Calculated properties

Formula & Space group & Functional & Result \\
\hline
monoclinic YTa$_3$N$_6$ & P2$_1$/m, #11 & HSE06 with spin-orbit coupling & difference between the direct and fundamental band gaps (HSE06+SOC) 0.00 eV; decrease in the HSE06 bandgap on including SOC 0.00 eV \\
Mo2OsB2 & P4/mbm & r2SCAN & volumetric mass density 12.08 g/cm^3; formation energy ΔE$_{cp}$ relative to the most competing phases 155 meV per atom; cohesive energy per atom 6.59 eV per atom; D(E$_F$) 0.46 per eV per atom \\
trigonal BaAlSiH & P3m1, #156 & r2SCAN & shear modulus of elasticity 42 GPa; Young's modulus 99 GPa \\
(010)-oriented orthorhombic BaMn$_2$O$_3$ surface & Immm, #71 & r2SCAN & IP 3.26 eV \\